Calculations on CaPdScO4 in C2/c with r2SCAN (remark: With all its spins parallel, the crystal lies 111 meV per spin above this order in r2SCAN, which is far more than in the model. So its spins don't follow the model, and none of these values can be relied on) yield a Weiss temperature θ<sub>W</sub> of -143 K.